Computed values

Calculations on a (110) slab of intermetallic Hf5MoRu4 (P4/mmm) (4.5 Å film) with HSE06 hybrid DFT yield a calculated E_g of 0.00 eV.
Calculations on a neutral vacancy on the aluminum sublattice in aluminum niobium oxide (AlNbO4) (P2/c) (48-atom cell) with r²SCANh yield a calculated widest band gap in the vicinity of the Fermi level of 3.121 eV, a calculated electronic gap between occupied and empty levels of 0.143 eV, a total spin magnetic moment of the cell of 3 Bohr magnetons and a maximum site-projected spin moment of 0.692 Bohr magnetons.
Calculations on antimony substituting for tellurium (next to 1 Ag, 1 Cu and 2 In) in silver copper indium telluride (Ag3CuIn4Te8) (P-4) (1 in 16) with r2SCAN meta-GGA yield a lattice parameter a of 6.400 Å, a c-axis lattice parameter of 12.90 Å, a mean dopant–neighbour distance over the 4 closest atoms of 2.712 Å and a ΔV_atom/V_atom of -0.300 %.
With PET-OMAD-S (machine-learned potential), we obtain for a neutral sulfur-on-selenium antisite (site 3 of 3) in ZnCd3SSe3 (Pm) (32-atom cell, from the pure elements) an E_form of -0.20 eV.
With MACE-MPA-0 (machine-learned potential), we obtain for magnesium cadmium mercury sulfide (MgCd2Hg2S5) (Imm2) a lowest zone-centre optic mode frequency (negative when imaginary) of 23.43 cm⁻¹.
With HSE06 hybrid DFT, we obtain for intermetallic ScTi7Ni4 (Cm) (far pair) an average DOS within approximately ±0.4 eV of the Fermi level of 0.569 states/eV per atom.
With PBEsol+DMFT, we obtain for a slab model of the (100) surface of calcium cobalt phosphide (CaCo2P2) (about 8 Å thick (on the ordered crystal's own axes)) a maximum dynamically screened moment of a d shell in the paramagnetic state of 0.316 Bohr magnetons, a max. instantaneous d moment of 1.420 Bohr magnetons and a mass enhancement m*/m of 1.401.
Calculations on intermetallic Ti3PdPt2In3 (P-6) with r2SCAN meta-GGA yield a volumetric mass density of 10.32 g cm⁻³, a mean NN distance of 2.735 Å, a lattice parameter a of 7.607 Å, a c-axis lattice parameter of 3.162 Å, a mean nearest-neighbour (NN) distance of palladium for a coordination number of 11 of 2.889 Å and a mean nearest-neighbour (NN) distance of platinum for a coordination number of 11 of 2.851 Å.
Calculations on the (110) surface of MgTaNi2 (P4/mmm) (6.5 Å film) with r²SCAN+rVV10 yield a work function Φ of 4.25 eV.
With r²SCAN+rVV10+SOC, we obtain for ordered PbS0.2Te0.8 (C2/m) (remark: doubtful: it includes the strain energy of another functional's geometry) a formation enthalpy of -0.43 eV/atom.
Calculations on a neutral V-on-Mo antisite in VMoMn4 (F-43m) (24-atom cell, from the pure elements) with r2SCAN meta-GGA yield an E_form of -0.14 eV.
Calculations on a (010) slab of cesium calcium cadmium sulfide (Cs2CaCd2S4) (C2/m) (8.4 Å film) with DFT-LDA yield a calculated minimum direct band gap of 1.407 eV.
With HSE06 hybrid DFT, we obtain for zirconium nickel germanide (ZrNiGe2) (P4/nmm) an average DOS within approximately ±0.4 eV of the Fermi level of 0.471 states/eV per atom.
Calculations on intermetallic Pd5Pt7Al4 (Amm2) with TM yield a mean atomic volume of 14.5 A^3/atom.
With DFT (PBEsol), we obtain for Al11Ga2GeB2N16 (Fmm2) a calculated widest band gap in the vicinity of the Fermi level of 2.581 eV and a calculated electronic gap between occupied and empty levels of 0.000 eV.
Calculations on a neutral titanium-on-tin antisite in titanium tin sulfide (TiSnS4) (P-3m1) (36-atom cell) with rVV10 yield a calculated electronic gap between occupied and empty levels of 0.030 eV.
Calculations on Ca substituting for Zr in Zr4Co7Ge6 (Im-3m) (1 in 8) with r2SCAN meta-GGA yield a ΔE_sub of 1.19 eV.
With r2SCAN meta-GGA, we obtain for lanthanum copper oxide (La2CuO4) (Cmce) an average DOS within approximately ±0.4 eV of the Fermi level of 0.152 states/eV per atom.
With DFT-LDA, we obtain for a two-dimensional (2D) nanosheet of zinc molybdenum fluoride (ZnMoF6) (C2/m) (2 layers) a maximum site-projected spin moment of 1.625 Bohr magnetons.
With r²SCAN+D3(BJ), we obtain for mercury substituting for cadmium (site 1 of 2) in ordered Mg0.5Cd0.5Te (P1) (1 in 8) (remark: doubtful: it includes the strain energy of another functional's geometry) a ΔE_sub of 0.76 eV.
With r2SCAN meta-GGA, we obtain for a (100) slab of intermetallic YZn2Ga2 (P4/nmm) (8.1 Å film) a work function Φ of 4.20 eV.
Calculations on a (110) slab of intermetallic Hf2FeCu (Fm-3m) (6.7 Å film) with r2SCAN meta-GGA yield a surface energy per unit area of 1.98 J/m2.
With BEEF-vdW, we obtain for a (11-20) slab of intermetallic Ba5Sr2 (R-3m) (6.8 Å film) an average DOS within approximately ±0.2 eV of the Fermi level of 1.418 states/eV per atom.
Calculations on a (0001) slab of intermetallic Rh2Au3Zn4 (P-3m1) (8.2 Å film) with PBEsol+DMFT yield a maximum dynamically screened moment of a d shell in the paramagnetic state of 0.063 Bohr magnetons, a max. instantaneous d moment of 1.044 Bohr magnetons and a mass enhancement m*/m of 1.071.